Calculated properties

compound  symmetry  functional  result
Ti8Sn2Te  C2/m  DFT (r2SCAN)  electron occupation of the 3d subshell per titanium atom 3.0; titanium 3d band centre (filled states only, Fermi level at zero) -1.36 eV; electron occupation of the 5s subshell per tin atom 1.4; tin 5s band centre (filled states only, Fermi level at zero) -8.23 eV; electron occupation of the 5p subshell per tin atom 3.3; tin 5p band centre (filled states only, Fermi level at zero) -3.06 eV
Zr-Au-Al compound ZrAu$_{6}$Al$_{2}$  #164  DFT (r2SCAN)  electron occupation of the 4d subshell per zirconium atom 3.2; zirconium 4d band centre (filled states only, Fermi level at zero) -2.68 eV; electron occupation of the 5d subshell per gold atom 9.7; gold 5d band centre (filled states only, Fermi level at zero) -4.89 eV; electron occupation of the 3p subshell per aluminum atom 2.5; aluminum 3p band centre (filled states only, Fermi level at zero) -3.94 eV
Ba-Ag-In compound BaAg$_{3}$In$_{2}$  #63  DFT (r2SCAN)  electron occupation of the 5p subshell per indium atom 2.7; indium 5p band centre (filled states only, Fermi level at zero) -2.73 eV
manganese iron boride MnFeB  #2  DFT (r2SCAN)  electron occupation of the 3d subshell per manganese atom 5.7; manganese 3d band centre (filled states only, Fermi level at zero) -2.93 eV; electron occupation of the 3d subshell per iron atom 6.7; iron 3d band centre (filled states only, Fermi level at zero) -2.89 eV; electron occupation of the 2p subshell per boron atom 2.8; boron 2p band centre (filled states only, Fermi level at zero) -4.83 eV
Na2GaCrF8  Cmmm  r²SCAN+U  electron occupation of the 2p subshell per fluorine atom 5.6; band center ε_2p − E$_{VBM}$ of occupied F states -3.47 eV
C16H10Fe4O12S4  P-1  r²SCAN+rVV10  electron occupation of the 3d subshell per iron atom 6.9; band center ε_3d − E$_{VBM}$ of occupied Fe states -1.93 eV; electron occupation of the 1s subshell per hydrogen atom 0.7; band center ε_1s − E$_{VBM}$ of occupied H states -4.99 eV; electron occupation of the 2p subshell per carbon atom 2.4; band center ε_2p − E$_{VBM}$ of occupied C states -5.55 eV
NbW3Te6Se2  Pmm2  r²SCAN+rVV10  electron occupation of the 5p subshell per tellurium atom 4.1; tellurium 5p band centre (filled states only, Fermi level at zero) -2.96 eV; electron occupation of the 4p subshell per selenium atom 4.3; selenium 4p band centre (filled states only, Fermi level at zero) -3.40 eV
Ti-Cu-Zn compound TiCu$_{5}$Zn$_{4}$  #123  DFT (r2SCAN)  electron occupation of the 3d subshell per titanium atom 3.0; titanium 3d band centre (filled states only, Fermi level at zero) -1.63 eV; electron occupation of the 3d subshell per copper atom 9.8; copper 3d band centre (filled states only, Fermi level at zero) -3.39 eV; electron occupation of the 3d subshell per zinc atom 10; zinc 3d band centre (filled states only, Fermi level at zero) -7.71 eV